First-principles data

[DFT-r2SCAN] Ca2Pt7AlP3 [I-4m2, no. 119], (0 0 1) surface, outermost layer Ca, subsurface Pt: work function = 2.0 eV
[DFT-r2SCAN] HoPd2Ge2 [I4/mmm, no. 139], (1 0 1) surface, outermost layer a half layer of Ho, subsurface Pd: work function = 3.7 eV
[DFT-r2SCAN] Sc2Cr4Al3C3 [C2/c, no. 15], (0 0 1) surface, outermost layer 3 Al, subsurface Sc: work function = 4.7 eV
[DFT-r2SCAN] Sr6NbO8 [Fm-3m, no. 225], (1 1 1) surface, outermost layer a half layer of Sr, subsurface O: work function = 2.5 eV